Calculations on Cl₄CuLi₃ (space group I4̄2m, #121) with r2SCAN yield a ρ of 2.34 g/cc, a decomposition energy ΔE_d (compound minus competing phases) of 18 meV per atom and a cohesive energy (E_coh) of 3.41 eV atom⁻¹.
Calculations on Au₃BiI₆ (space group P1̄, #2) with r²SCAN+rVV10 yield a ρ of 6.97 g/cc and a cohesive energy (E_coh) of 2.47 eV atom⁻¹.
Calculations on AgCl₆Cs₂Sc (space group Fm3̄m, #225) with PBE yield a ρ of 3.52 g/cc, a decomposition energy ΔE_d (compound minus competing phases) of 0 meV per atom and a cohesive energy (E_coh) of 3.50 eV atom⁻¹.
With PBE, we obtain for H₈MgV₇ (space group Fm3̄m, #225) a ρ of 5.11 g/cc, a decomposition energy ΔE_d (compound minus competing phases) of 70 meV per atom, a cohesive energy (E_coh) of 3.69 eV atom⁻¹ and a density of states at the Fermi energy of 0.56 per eV per atom.
With r2SCAN, we obtain for BrHSr (space group P4/nmm, #129) a ρ of 4.28 g/cc, a decomposition energy ΔE_d (compound minus competing phases) of -46 meV per atom and a cohesive energy (E_coh) of 3.43 eV atom⁻¹. Experimentally, it has a density of 4.22 g/cm³ (PbClF type, 298 K).
With r²SCAN+rVV10, we obtain for Pa3Co3Sb4 (space group I-43d) a ρ of 11.27 g/cc, a decomposition energy ΔE_d (compound minus competing phases) of -192 meV per atom and a cohesive energy (E_coh) of 5.36 eV atom⁻¹.
With r2SCAN, we obtain for FeLiP (space group Pnma, #62) a ρ of 3.93 g/cc, a decomposition energy ΔE_d (compound minus competing phases) of 49 meV per atom, a cohesive energy (E_coh) of 3.76 eV atom⁻¹ and a density of states at the Fermi energy of 0.42 per eV per atom.
Calculations on B₇Co₅Ni₃ (space group Pmm2, #25) with r2SCAN yield a ρ of 7.54 g/cc, a decomposition energy ΔE_d (compound minus competing phases) of 48 meV per atom, a cohesive energy (E_coh) of 5.63 eV atom⁻¹ and a density of states at the Fermi energy of 0.26 per eV per atom.
Calculations on LiLuO₂ (space group C2/c, #15) with r2SCAN yield a ρ of 7.46 g/cc, a decomposition energy ΔE_d (compound minus competing phases) of 37 meV per atom and a cohesive energy (E_coh) of 6.01 eV atom⁻¹.
With optB86b-vdW, we obtain for As₃Ge₂Sn (space group Cm, #8) a ρ of 5.36 g/cc and a density of states at the Fermi energy of 0.01 per eV per atom.
With PBE, we obtain for HfO₅Sc₂ (space group Cmcm, #63) a ρ of 5.29 g/cc, a decomposition energy ΔE_d (compound minus competing phases) of -6 meV per atom and a cohesive energy (E_coh) of 7.31 eV atom⁻¹.
With r²SCAN+rVV10, we obtain for Na₄O₄Sn (space group I4̄, #82) a ρ of 2.71 g/cc, a decomposition energy ΔE_d (compound minus competing phases) of 169 meV per atom and a cohesive energy (E_coh) of 3.77 eV atom⁻¹.
Calculations on AlCaLa₂ (space group Cmcm, #63) with r2SCAN yield a ρ of 3.91 g/cc, a decomposition energy ΔE_d (compound minus competing phases) of 188 meV per atom, a cohesive energy (E_coh) of 3.44 eV atom⁻¹ and a density of states at the Fermi energy of 1.07 per eV per atom.
Calculations on Ag₂CuMnO₄ (space group C2/m, #12) with PBE yield a ρ of 6.60 g/cc, a decomposition energy ΔE_d (compound minus competing phases) of -2 meV per atom and a cohesive energy (E_coh) of 3.95 eV atom⁻¹.
With r2SCAN, we obtain for Fe₆LiN₂Pd (space group Immm, #71) a ρ of 7.11 g/cc, a cohesive energy (E_coh) of 4.48 eV atom⁻¹ and a density of states at the Fermi energy of 0.24 per eV per atom.
With r²SCAN+U, we obtain for Cl₄FeMn (space group P4̄2₁m, #113) a ρ of 3.15 g/cc and a decomposition energy ΔE_d (compound minus competing phases) of 21 meV per atom.
Calculations on Ta2WBC (space group Cmcm) with r2SCAN yield a ρ of 15.24 g/cc, a decomposition energy ΔE_d (compound minus competing phases) of 85 meV per atom, a cohesive energy (E_coh) of 8.09 eV atom⁻¹ and a density of states at the Fermi energy of 0.34 per eV per atom.
With PBE, we obtain for sulfamide (H₄N₂O₂S) a ρ of 1.64 g/cc and a cohesive energy (E_coh) of 3.73 eV atom⁻¹. In the lab, it shows a density of 1.807 g/cm³.
With r2SCAN, we obtain for CaVHO2 (space group P4/mmm) a ρ of 3.93 g/cc, a decomposition energy ΔE_d (compound minus competing phases) of -5 meV per atom and a cohesive energy (E_coh) of 5.21 eV atom⁻¹.
Calculations on CI₃Na₃O₂ (space group Cmcm, #63) with PBE yield a ρ of 2.45 g/cc, a decomposition energy ΔE_d (compound minus competing phases) of 30 meV per atom and a cohesive energy (E_coh) of 3.64 eV atom⁻¹.
With r²SCAN+U, we obtain for AlLi₂MoO₄ (space group P4₁22, #91) a ρ of 4.54 g/cc and a decomposition energy ΔE_d (compound minus competing phases) of 20 meV per atom.
With PBE, we obtain for α-Mn₃O₄ a ρ of 4.80 g/cc, a decomposition energy ΔE_d (compound minus competing phases) of -51 meV per atom and a cohesive energy (E_coh) of 5.07 eV atom⁻¹. Measurements on it find a density of 4.9 g/cm³ (hausmannite) and a cohesive energy of 3226.6 kJ/mol (298.15 K, atomisation enthalpy at 298 K).
Calculations on Hg3InBr3Cl3 (space group R-3) with r²SCAN+rVV10 yield a ρ of 5.86 g/cc, a decomposition energy ΔE_d (compound minus competing phases) of 92 meV per atom and a cohesive energy (E_coh) of 2.11 eV atom⁻¹.
Calculations on HLuO (space group P4/nmm, #129) with r2SCAN yield a ρ of 8.38 g/cc and a cohesive energy (E_coh) of 5.50 eV atom⁻¹.
Calculations on HfLi₂N₂ (space group P4₂/nnm, #134) with r2SCAN yield a ρ of 6.66 g/cc and a cohesive energy (E_coh) of 4.82 eV atom⁻¹.
Calculations on HoTiO3Cl (space group C2/m) with r²SCAN+rVV10 yield a ρ of 5.64 g/cc and a decomposition energy ΔE_d (compound minus competing phases) of -20 meV per atom.
Calculations on CuMgPdSc (space group P4/nmm, #129) with r2SCAN yield a ρ of 5.98 g/cc, a decomposition energy ΔE_d (compound minus competing phases) of 34 meV per atom, a cohesive energy (E_coh) of 3.93 eV atom⁻¹ and a density of states at the Fermi energy of 0.49 per eV per atom.
With r²SCAN+rVV10, we obtain for Cs₃I₆La (space group P4₂/m, #84) a ρ of 4.49 g/cc, a decomposition energy ΔE_d (compound minus competing phases) of -17 meV per atom and a cohesive energy (E_coh) of 3.34 eV atom⁻¹.
With r2SCAN, we obtain for BaNi2AsP (space group P4/nmm) a ρ of 6.23 g/cc, a decomposition energy ΔE_d (compound minus competing phases) of 70 meV per atom, a cohesive energy (E_coh) of 4.33 eV atom⁻¹ and a density of states at the Fermi energy of 0.69 per eV per atom.
With r²SCAN+rVV10, we obtain for Cu₂S₄W (space group P4̄2m, #111) a ρ of 4.85 g/cc and a cohesive energy (E_coh) of 4.65 eV atom⁻¹.
Calculations on Fe₂MnO₆Si (space group P1̄, #2) with PBE yield a ρ of 4.44 g/cc, a decomposition energy ΔE_d (compound minus competing phases) of 70 meV per atom and a cohesive energy (E_coh) of 5.43 eV atom⁻¹.
With r2SCAN, we obtain for MoNaO₆Si₂ (space group C2/c, #15) a ρ of 3.93 g/cc and a cohesive energy (E_coh) of 5.88 eV atom⁻¹.